{"formula": "molybdenum phosphide (MoP)", "sg": "P3m1", "case": "point defect Au_Mo, substituted fraction x = 1/18", "xc": "LDA (VWN)", "N(E) within ~0.4 eV of EF [states/eV per atom]": 0.398}
{"formula": "MgAuIn", "sg": "P-62m", "xc": "OFR2", "N(E) within ~0.4 eV of EF [states/eV per atom]": 0.312}
{"formula": "Sc4PdCu2Ga", "sg": "R-3m", "case": "point defect Cu_Pd^0, supercell size: 32 atoms", "xc": "vdW-DF3-opt2", "N(E) within ~0.4 eV of EF [states/eV per atom]": 0.780}
{"formula": "La6CoZn2", "sg": "P-62m", "case": "point defect Cu_Zn, substituted fraction x = 1/6", "xc": "r2SCAN", "N(E) within ~0.4 eV of EF [states/eV per atom]": 1.135}
{"formula": "Sc2Ni3Zn", "sg": "P63/mmc", "case": "point defect Mg_Sc, substituted fraction x = 1/12", "xc": "r2SCAN", "N(E) within ~0.4 eV of EF [states/eV per atom]": 0.580}
{"formula": "Sc3VRu4", "sg": "P4/mmm", "case": "point defect Nb_Sc (14-fold site), substituted fraction x = 1/12", "xc": "r²SCAN+SOC", "N(E) within ~0.4 eV of EF [states/eV per atom]": 0.475}
{"formula": "ZrSn2Se3Te3", "sg": "Cm", "xc": "rVV10", "N(E) within ~0.4 eV of EF [states/eV per atom]": 0.341}
{"formula": "Mg2Rh3In", "sg": "Cmmm", "case": "neutral In vacancy, 54-atom cell", "xc": "HISS", "N(E) within ~0.4 eV of EF [states/eV per atom]": 0.347}
{"formula": "ordered Sn0.5Ge0.5", "sg": "R3m", "xc": "PBEsol+D3(BJ)", "N(E) within ~0.4 eV of EF [states/eV per atom]": 0.105}
{"formula": "Au5Ga2Ge2", "sg": "C2/m", "case": "point defect Cd_Ga, substituted fraction x = 1/6", "xc": "r²SCAN+SOC", "N(E) within ~0.4 eV of EF [states/eV per atom]": 0.333}
{"formula": "Sc2Ir3Rh3B4", "sg": "P2/m", "case": "point defect Fe_Rh (site 1 of 3), substituted fraction x = 1/6", "xc": "r2SCAN", "N(E) within ~0.4 eV of EF [states/eV per atom]": 0.341, "spin polarisation near the Fermi level [%]": 7.83, "total spin moment ms of the cell [μB]": 1.62, "largest local spin magnetic moment μ_spin [μB]": 1.156}
{"formula": "TaCu3Zn2", "sg": "P4/mmm", "case": "point defect Cu_Ta^0, supercell size: 24 atoms", "xc": "r2SCAN", "N(E) within ~0.4 eV of EF [states/eV per atom]": 0.401}
{"formula": "Cu14ZnGe", "sg": "Amm2", "xc": "HSE06", "N(E) within ~0.4 eV of EF [states/eV per atom]": 0.230}
{"formula": "Sc2Ti2BiSb", "sg": "I4mm", "case": "point defect V_Sb^0, supercell size: 30 atoms", "xc": "MS-B86bl", "N(E) within ~0.4 eV of EF [states/eV per atom]": 1.148}
{"formula": "Mo4Pd3Pt5", "sg": "C2", "xc": "r2SCAN", "N(E) within ~0.4 eV of EF [states/eV per atom]": 0.600, "formation energy referenced to the Immm phases of MoPt2 and MoPd2 [meV/atom]": -20.11}
{"formula": "Ni3Cu3Al2", "sg": "P3m1", "xc": "PBEsol+SOC", "N(E) within ~0.4 eV of EF [states/eV per atom]": 0.799, "largest local spin magnetic moment μ_spin [μB]": 0.600, "maximum on-site orbital magnetic moment (absolute value) [μB]": 0.050}
{"formula": "L21 Rh2NiSn", "xc": "r2SCAN", "N(E) within ~0.4 eV of EF [states/eV per atom]": 0.922, "spin polarisation near the Fermi level [%]": -67.77, "largest local spin magnetic moment μ_spin [μB]": 0.906}
{"formula": "TiSi2NbC4", "sg": "P3m1", "case": "point defect V_C^0 (next to 3 Si and 1 Ti), supercell size: 32 atoms", "xc": "HSE06", "N(E) within ~0.4 eV of EF [states/eV per atom]": 0.254}
{"formula": "Ag4Cu", "sg": "C2/m", "case": "neutral N interstitial, 30-atom cell", "xc": "r²SCAN-L", "N(E) within ~0.4 eV of EF [states/eV per atom]": 0.268}
{"formula": "CrWN2", "sg": "Cm", "case": "point defect Cu_Cr, substituted fraction x = 1/8", "xc": "PBEsol", "N(E) within ~0.4 eV of EF [states/eV per atom]": 0.410, "spin polarisation near the Fermi level [%]": -2.75, "total spin moment ms of the cell [μB]": 2.536, "largest local spin magnetic moment μ_spin [μB]": 2.190}
{"formula": "TiPdTe4", "sg": "P-3m1", "case": "point defect Te_Pd^0, supercell size: 24 atoms", "xc": "r2SCAN", "N(E) within ~0.4 eV of EF [states/eV per atom]": 0.541}
{"formula": "Cr2InSe4", "sg": "I41/amd", "case": "point defect Cd_In, substituted fraction x = 1/4", "xc": "HISS", "N(E) within ~0.4 eV of EF [states/eV per atom]": 0.104, "spin polarisation near the Fermi level [%]": 92.42, "total spin moment ms of the cell [μB]": 26.96, "largest local spin magnetic moment μ_spin [μB]": 3.618}
{"formula": "cubic CuRh2O4", "xc": "r2SCAN", "remark": "doubtful: the cell's symmetry or starting geometry may have kept it from a lower structure", "N(E) within ~0.4 eV of EF [states/eV per atom]": 0.685, "spin polarisation near the Fermi level [%]": -45.90}
{"formula": "VW5Mo6", "sg": "Immm", "case": "neutral V-on-Mo antisite (next to 1 V and 7 W), 24-atom cell", "xc": "HSEsol", "N(E) within ~0.4 eV of EF [states/eV per atom]": 0.367}